DFT results

| formula | symmetry | system | theory | remark | result |
|---|---|---|---|---|---|
| Si₂CGe (100) surface | Pmn2₁, orthorhombic | d_slab = 4.9 Å | DFT-PBEsol | - | mean distance to the nearest neighbour 2.000 Å; distance between the film's outermost nuclei 4.491 Å; shortest distance between two atoms 1.812 Å |
| Li3As | Pm-3m | (111) surface, 6.8 Å film | DFT-PBEsol | - | mean distance to the nearest neighbour 2.674 Å; distance between the film's outermost nuclei 4.412 Å; shortest distance between two atoms 2.666 Å |
| BiSb (112̄0) surface | R3m, rhombohedral | d_slab = 13.3 Å | DFT-PBEsol | - | mean distance to the nearest neighbour 2.979 Å; distance between the film's outermost nuclei 11.49 Å; shortest distance between two atoms 2.967 Å |
| WO₂ | R3m, rhombohedral | atomically thin sheet, 2 layers thick | PBE+D3(BJ) | - | mean distance to the nearest neighbour 2.052 Å; height between the outermost atoms 7.536 Å; mean spacing of the layers 5.052 Å |
| MnP-type PtSi (010) surface | - | d_slab = 7.2 Å | DFT-PBEsol | - | mean distance to the nearest neighbour 2.377 Å; distance between the film's outermost nuclei 5.380 Å; shortest distance between two atoms 2.350 Å |
| Sc₅AlN₆ (100) surface | C2/m, monoclinic | d_slab = 13.2 Å | DFT-PBEsol | - | mean distance to the nearest neighbour 2.143 Å; distance between the film's outermost nuclei 10.91 Å; shortest distance between two atoms 2.087 Å |
| Cs₂O (112̄0) surface | R3̄m, rhombohedral | d_slab = 10.7 Å | DFT-PBE | - | mean distance to the nearest neighbour 2.720 Å; distance between the film's outermost nuclei 8.874 Å; shortest distance between two atoms 2.600 Å |
| PtPdAuIn (110) surface | Pmm2, orthorhombic | d_slab = 4.8 Å | DFT-PBE | - | mean distance to the nearest neighbour 2.811 Å; distance between the film's outermost nuclei 2.745 Å; shortest distance between two atoms 2.802 Å |
| Mn₂Cu₃ (100) surface | C2/m, monoclinic | d_slab = 11.0 Å | DFT-PBEsol | - | mean distance to the nearest neighbour 2.506 Å; distance between the film's outermost nuclei 10.02 Å; shortest distance between two atoms 2.483 Å |
| WMoGe₂Si₂ (010) surface | Cm, monoclinic | d_slab = 4.9 Å | DFT-PBE | - | mean distance to the nearest neighbour 2.567 Å; distance between the film's outermost nuclei 3.639 Å; shortest distance between two atoms 2.432 Å |
| Al₂AsP (010) surface | Pmc2₁, orthorhombic | d_slab = 6.8 Å | DFT-PBEsol | - | mean distance to the nearest neighbour 2.378 Å; distance between the film's outermost nuclei 5.021 Å; shortest distance between two atoms 2.355 Å |
| ZrTa₂C₃ (100) surface | P2₁/m, monoclinic | d_slab = 5.5 Å | DFT-PBEsol | - | mean distance to the nearest neighbour 2.097 Å; distance between the film's outermost nuclei 4.273 Å; shortest distance between two atoms 2.050 Å |
| K₃SbS₄ (001) surface | I4̄3m, cubic | d_slab = 7.7 Å | DFT-PBEsol | - | mean distance to the nearest neighbour 2.639 Å; distance between the film's outermost nuclei 6.451 Å; shortest distance between two atoms 2.340 Å |
| monoclinic CoGe | C2/m | (100) surface, 17.1 Å film | DFT-PBEsol | - | mean distance to the nearest neighbour 2.355 Å; distance between the film's outermost nuclei 15.76 Å; shortest distance between two atoms 2.282 Å |
| CoFe | - | (112̄0) slab, thickness ≈ 9 Å, Mn substituted for the outermost Fe | DFT-PBE | doubtful: the cells may differ in a second way, such as a distortion that only some of them made, so their differences needn't come from the stated change | mean distance to the nearest neighbour 2.395 Å; height between the outermost atoms 8.766 Å; distance from a replaced site to the nearest atom of the rest of the film 2.493 Å |
| TiHfCN (110) surface | P4/mmm, tetragonal | d_slab = 8.9 Å | DFT-PBEsol | - | mean distance to the nearest neighbour 2.129 Å; distance between the film's outermost nuclei 6.779 Å; shortest distance between two atoms 1.998 Å |
| Pb₅SSe₄ (010) surface | Immm, orthorhombic | d_slab = 12.4 Å | DFT-PBE | - | mean distance to the nearest neighbour 2.869 Å; distance between the film's outermost nuclei 9.411 Å; shortest distance between two atoms 2.751 Å |
| α-cristobalite SiO₂ (001) surface | - | d_slab = 7.0 Å | DFT-PBEsol | - | mean distance to the nearest neighbour 1.585 Å; distance between the film's outermost nuclei 6.107 Å; shortest distance between two atoms 1.524 Å |
| tungstenite (WS₂) | P6₃/mmc, hexagonal | atomically thin sheet, 3 layers thick | r2SCAN+D3(BJ) | - | mean distance to the nearest neighbour 2.406 Å; height between the outermost atoms 15.57 Å; mean spacing of the layers 6.223 Å |
| FeCo₂ (001) surface | Cmcm, orthorhombic | d_slab = 8.1 Å | DFT-PBEsol | - | mean distance to the nearest neighbour 2.404 Å; distance between the film's outermost nuclei 6.309 Å; shortest distance between two atoms 2.390 Å |
| BaCuNiAs₂ (100) surface | I4̄m2, tetragonal | d_slab = 6.3 Å | DFT-PBE | - | mean distance to the nearest neighbour 2.546 Å; distance between the film's outermost nuclei 4.688 Å; shortest distance between two atoms 2.292 Å |
| BaSb₂ (010) surface | C2/m, monoclinic | d_slab = 5.1 Å | DFT-PBE | - | mean distance to the nearest neighbour 3.060 Å; distance between the film's outermost nuclei 2.519 Å; shortest distance between two atoms 2.780 Å |
| Cd₂AsBr (112̄0) surface | P3m1, trigonal | d_slab = 4.4 Å | DFT-PBEsol | - | mean distance to the nearest neighbour 2.551 Å; distance between the film's outermost nuclei 3.289 Å; shortest distance between two atoms 2.502 Å |
| 9R-ZnS (112̄0) surface | - | d_slab = 7.5 Å | DFT (LDA) | - | mean distance to the nearest neighbour 2.241 Å; distance between the film's outermost nuclei 5.973 Å; shortest distance between two atoms 2.217 Å |
| ZrTiGe₂ (010) surface | Amm2, orthorhombic | d_slab = 5.8 Å | DFT-PBE | - | mean distance to the nearest neighbour 2.693 Å; distance between the film's outermost nuclei 4.219 Å; shortest distance between two atoms 2.617 Å |
| Nb₂WCN₂ (010) surface | Amm2, orthorhombic | d_slab = 4.4 Å | DFT-PBEsol | - | mean distance to the nearest neighbour 2.091 Å; distance between the film's outermost nuclei 2.845 Å; shortest distance between two atoms 2.019 Å |
| Ba4Sr | I4/m | (100) surface, 5.4 Å film | DFT-PBEsol | - | mean distance to the nearest neighbour 4.271 Å; distance between the film's outermost nuclei 3.446 Å; shortest distance between two atoms 4.259 Å |
| α-GeTe (112̄0) surface | - | d_slab = 8.3 Å | DFT-PBEsol | - | mean distance to the nearest neighbour 2.775 Å; distance between the film's outermost nuclei 6.464 Å; shortest distance between two atoms 2.774 Å |
| MnCoAlSi (110) surface | F4̄3m, cubic | d_slab = 7.9 Å | DFT-PBEsol | doubtful | mean distance to the nearest neighbour 2.381 Å; distance between the film's outermost nuclei 6.368 Å; shortest distance between two atoms 2.350 Å |
| 2H-SnS2 | P-3m1 | sheet, 2 layers | PBE+D3(BJ) | - | mean distance to the nearest neighbour 2.580 Å; height between the outermost atoms 8.795 Å; mean spacing of the layers 5.832 Å |
| GaAlPSb (112̄0) surface | R3m, rhombohedral | d_slab = 6.2 Å | DFT-PBEsol | - | mean distance to the nearest neighbour 2.431 Å; distance between the film's outermost nuclei 4.926 Å; shortest distance between two atoms 2.330 Å |
| Al₄P₂AsSb (010) surface | Cm, monoclinic | d_slab = 10.1 Å | DFT-PBE | - | mean distance to the nearest neighbour 2.413 Å; distance between the film's outermost nuclei 9.185 Å; shortest distance between two atoms 2.329 Å |